Calculated properties

## hafnium phosphide Hf3P2 [Pnma, #62], structure optimized with r2SCAN, axes chosen so that a > c > b
LAK results
product ρλ of resistivity and mean free path (constant mean free path, along a): 28.4 ×10⁻¹⁶ Ω m²
product ρλ of resistivity and mean free path (constant mean free path, along b): 29.8 ×10⁻¹⁶ Ω m²
product ρλ of resistivity and mean free path (constant mean free path, along c): 26.6 ×10⁻¹⁶ Ω m²
product ρλ of resistivity and mean free path (constant mean free path, from the conductivity's mean over directions): 28.2 ×10⁻¹⁶ Ω m²

## yttrium nickel aluminum germanide Y3NiAl3Ge2 [P-62m, #189], relaxed using the r2SCAN functional
DFT-PBEsol results
product ρλ of resistivity and mean free path (constant mean free path, along a): 19.0 ×10⁻¹⁶ Ω m²
product ρλ of resistivity and mean free path (constant mean free path, along c): 29.8 ×10⁻¹⁶ Ω m²
product ρλ of resistivity and mean free path (constant mean free path, from the conductivity's mean over directions): 21.6 ×10⁻¹⁶ Ω m²

## calcium nickel boride CaNi4B [P6/mmm, #191], relaxed using the r2SCAN functional
LAK results
product ρλ of resistivity and mean free path (constant mean free path, along a): 16.2 ×10⁻¹⁶ Ω m²
product ρλ of resistivity and mean free path (constant mean free path, along c): 15.0 ×10⁻¹⁶ Ω m²
product ρλ of resistivity and mean free path (constant mean free path, from the conductivity's mean over directions): 15.8 ×10⁻¹⁶ Ω m²

## L12 ScPd3, relaxed using the r2SCAN functional
DFT-HSE06 results
product ρλ of resistivity and mean free path (constant mean free path): 14.9 ×10⁻¹⁶ Ω m²

## B32 lithium aluminide
r2SCAN + SOC results
remark: not checked against measurements
product ρλ of resistivity and mean free path (constant mean free path): 42.1 ×10⁻¹⁶ Ω m²

## ScNiSn [P-62m], r2SCAN structure
DFT-r2SCAN results
product ρλ of resistivity and mean free path (constant mean free path, along a): 164 ×10⁻¹⁶ Ω m²
product ρλ of resistivity and mean free path (constant mean free path, along c): 10.0 ×10⁻¹⁶ Ω m²
product ρλ of resistivity and mean free path (constant mean free path, from the conductivity's mean over directions): 26.8 ×10⁻¹⁶ Ω m²

## LaAg2Si2 [I4/mmm], r2SCAN structure
r2SCAN + SOC results
product ρλ of resistivity and mean free path (constant mean free path, along a): 21.6 ×10⁻¹⁶ Ω m²
product ρλ of resistivity and mean free path (constant mean free path, along c): 18.6 ×10⁻¹⁶ Ω m²
product ρλ of resistivity and mean free path (constant mean free path, from the conductivity's mean over directions): 20.5 ×10⁻¹⁶ Ω m²

## intermetallic MoPt2 [Immm, #71], r2SCAN-optimized geometry with lattice parameters a < b < c
LAK results
remark: the lattice has imaginary phonons at 295 K in one or more functionals
product ρλ of resistivity and mean free path (constant mean free path, along a): 5.06 ×10⁻¹⁶ Ω m²
product ρλ of resistivity and mean free path (constant mean free path, along b): 11.0 ×10⁻¹⁶ Ω m²
product ρλ of resistivity and mean free path (constant mean free path, along c): 15.2 ×10⁻¹⁶ Ω m²
product ρλ of resistivity and mean free path (constant mean free path, from the conductivity's mean over directions): 8.45 ×10⁻¹⁶ Ω m²

## Rb3Cu8Se6 [C2/m], r2SCAN structure, axes b < c < a
LAK results
product ρλ of resistivity and mean free path (constant mean free path, from the conductivity's mean over directions): 54.8 ×10⁻¹⁶ Ω m²

## intermetallic RhSn2 [I4/mcm, #140], relaxed using the r2SCAN functional
r2SCAN + SOC results
product ρλ of resistivity and mean free path (constant mean free path, along a): 14.2 ×10⁻¹⁶ Ω m²
product ρλ of resistivity and mean free path (constant mean free path, along c): 20.0 ×10⁻¹⁶ Ω m²
product ρλ of resistivity and mean free path (constant mean free path, from the conductivity's mean over directions): 15.7 ×10⁻¹⁶ Ω m²

## iridium ditelluride [C2/m, #12], structure optimized with r2SCAN, axes chosen so that a > c > b
DFT-HSE06 results
product ρλ of resistivity and mean free path (constant mean free path, from the conductivity's mean over directions): 58.0 ×10⁻¹⁶ Ω m²

## zirconium nickel antimonide ZrNiSb [Pnma, #62], r2SCAN-optimized geometry with lattice parameters b < a < c
r2SCAN + SOC results
product ρλ of resistivity and mean free path (constant mean free path, along a): 15.6 ×10⁻¹⁶ Ω m²
product ρλ of resistivity and mean free path (constant mean free path, along b): 24.3 ×10⁻¹⁶ Ω m²
product ρλ of resistivity and mean free path (constant mean free path, along c): 29.7 ×10⁻¹⁶ Ω m²
product ρλ of resistivity and mean free path (constant mean free path, from the conductivity's mean over directions): 21.6 ×10⁻¹⁶ Ω m²

## hafnium tritelluride [P21/m, #11], r2SCAN-optimized geometry with lattice parameters b < a < c
DFT-r2SCAN results
remark: without dispersion, so weakly bound layers or chains may lie too far apart
product ρλ of resistivity and mean free path (constant mean free path, from the conductivity's mean over directions): 32.9 ×10⁻¹⁶ Ω m²

## intermetallic BaCuBi [P63/mmc, #194], relaxed using the r2SCAN functional
LAK results
remark: without dispersion, so weakly bound layers or chains may lie too far apart; its Fermi surface is small, so slight doping could change this greatly; it has a gap, or nearly one, in some functional, so may be no metal
product ρλ of resistivity and mean free path (constant mean free path, along a): 1060 ×10⁻¹⁶ Ω m²
product ρλ of resistivity and mean free path (constant mean free path, along c): 2510 ×10⁻¹⁶ Ω m²
product ρλ of resistivity and mean free path (constant mean free path, from the conductivity's mean over directions): 1310 ×10⁻¹⁶ Ω m²

## AlB2-type HfB2 [P6/mmm], r2SCAN structure
DFT-HSE06 results
product ρλ of resistivity and mean free path (constant mean free path, along a): 20.8 ×10⁻¹⁶ Ω m²
product ρλ of resistivity and mean free path (constant mean free path, along c): 22.6 ×10⁻¹⁶ Ω m²
product ρλ of resistivity and mean free path (constant mean free path, from the conductivity's mean over directions): 21.4 ×10⁻¹⁶ Ω m²

## intermetallic LaPdSn [Pnma, #62], r2SCAN-optimized geometry with lattice parameters b < a < c
DFT-HSE06 results
product ρλ of resistivity and mean free path (constant mean free path, along a): 26.6 ×10⁻¹⁶ Ω m²
product ρλ of resistivity and mean free path (constant mean free path, along b): 14.6 ×10⁻¹⁶ Ω m²
product ρλ of resistivity and mean free path (constant mean free path, along c): 27.7 ×10⁻¹⁶ Ω m²
product ρλ of resistivity and mean free path (constant mean free path, from the conductivity's mean over directions): 21.1 ×10⁻¹⁶ Ω m²

## BaHg2Tl2 [P42/mnm], r2SCAN structure
DFT-PBEsol results
product ρλ of resistivity and mean free path (constant mean free path, along a): 37.5 ×10⁻¹⁶ Ω m²
product ρλ of resistivity and mean free path (constant mean free path, along c): 22.6 ×10⁻¹⁶ Ω m²
product ρλ of resistivity and mean free path (constant mean free path, from the conductivity's mean over directions): 30.7 ×10⁻¹⁶ Ω m²

## intermetallic LaMg2Cu9 [P63/mmc, #194], relaxed using the r2SCAN functional
DFT-PBEsol results
product ρλ of resistivity and mean free path (constant mean free path, along a): 21.4 ×10⁻¹⁶ Ω m²
product ρλ of resistivity and mean free path (constant mean free path, along c): 11.0 ×10⁻¹⁶ Ω m²
product ρλ of resistivity and mean free path (constant mean free path, from the conductivity's mean over directions): 16.3 ×10⁻¹⁶ Ω m²

## tantalum rhenium silicide TaReSi [P-62m, #189], relaxed using the r2SCAN functional
r2SCAN + SOC results
product ρλ of resistivity and mean free path (constant mean free path, along a): 22.5 ×10⁻¹⁶ Ω m²
product ρλ of resistivity and mean free path (constant mean free path, along c): 13.0 ×10⁻¹⁶ Ω m²
product ρλ of resistivity and mean free path (constant mean free path, from the conductivity's mean over directions): 18.1 ×10⁻¹⁶ Ω m²

## dibarium nitride [R-3m, #166], relaxed using the r2SCAN functional
DFT-HSE06 results
remark: without dispersion, so weakly bound layers or chains may lie too far apart
product ρλ of resistivity and mean free path (constant mean free path, along a): 29.4 ×10⁻¹⁶ Ω m²
product ρλ of resistivity and mean free path (constant mean free path, along c): 789 ×10⁻¹⁶ Ω m²
product ρλ of resistivity and mean free path (constant mean free path, from the conductivity's mean over directions): 43.2 ×10⁻¹⁶ Ω m²

## intermetallic Zr3Pd4 [R-3, #148], relaxed using the r2SCAN functional
DFT-HSE06 results
product ρλ of resistivity and mean free path (constant mean free path, along a): 27.5 ×10⁻¹⁶ Ω m²
product ρλ of resistivity and mean free path (constant mean free path, along c): 15.1 ×10⁻¹⁶ Ω m²
product ρλ of resistivity and mean free path (constant mean free path, from the conductivity's mean over directions): 21.6 ×10⁻¹⁶ Ω m²

## LiPd [P-6m2], r2SCAN structure
DFT-HSE06 results
product ρλ of resistivity and mean free path (constant mean free path, along a): 9.49 ×10⁻¹⁶ Ω m²
product ρλ of resistivity and mean free path (constant mean free path, along c): 32.6 ×10⁻¹⁶ Ω m²
product ρλ of resistivity and mean free path (constant mean free path, from the conductivity's mean over directions): 12.4 ×10⁻¹⁶ Ω m²

## intermetallic Pd13Tl9 [P-3m1, #164], relaxed using the r2SCAN functional
DFT-r2SCAN results
product ρλ of resistivity and mean free path (constant mean free path, along a): 25.2 ×10⁻¹⁶ Ω m²
product ρλ of resistivity and mean free path (constant mean free path, along c): 23.9 ×10⁻¹⁶ Ω m²
product ρλ of resistivity and mean free path (constant mean free path, from the conductivity's mean over directions): 24.8 ×10⁻¹⁶ Ω m²

## AlB2-type BaGa2 [P6/mmm], r2SCAN structure
LAK results
product ρλ of resistivity and mean free path (constant mean free path, along a): 20.5 ×10⁻¹⁶ Ω m²
product ρλ of resistivity and mean free path (constant mean free path, along c): 64.7 ×10⁻¹⁶ Ω m²
product ρλ of resistivity and mean free path (constant mean free path, from the conductivity's mean over directions): 26.5 ×10⁻¹⁶ Ω m²